GLLB-SC gives orthorhombic barium metaplumbate (uniaxial strain ε = -1% along [100]) (remark: doubtful: the differences between the cells may be largely numerical noise or rounding) a hole mass (harmonic mean over directions) of 0.663 m_e.
PET-OMat-S (machine-learned potential) predicts that CuAu-I-type platinum manganese ((001) in-plane biaxial strain of +1%) (remark: doubtful: it relaxed to a cell whose proportions differ from the given one's by over 8%) has a highest zone-centre vibration of the computed cell of 223.4 cm⁻¹, an energy relative to the unstrained cell of 1.135 meV/atom and a mean in-plane stress, positive in tension of 1.175 GPa.